a-InGaZnO$_4$ at a low density of 4.75 g/cm³, O atom (neighbours Ga at 1.86 Å (which has 4 O), Zn at 1.99 Å (4 O), In at 2.13 Å (5 O); 1.7 Å from the defect) at an O vacancy (charge +2; the missing O was bonded to 1 In, 1 Ga and 1 Zn; nearest metals Zn at 2.0 Å, In at 2.3 Å, Ga at 2.9 Å, Zn at 3.2 Å and Ga at 3.3 Å), broadening of 1 eV, energy axis shifted so the ZnO peak matches experiment
functional: LAK with a full core hole on r2SCAN geometries
remark: such values missed their lab check; a learned potential made the glass
rising-edge energy at 0.25 Mb in the O K-edge absorption spectrum: 531.64 eV
centroid energy of the O K-edge absorption spectrum between 528 and 548 eV: 538.44 eV
energy position of peak 1 of 3 in the O K-edge X-ray absorption near-edge structure: 533.4 eV
O K-edge photoabsorption peak location (no. 2 of 3): 542.3 eV
O K-edge absorption peak energy (3rd of 3 peaks): 546.2 eV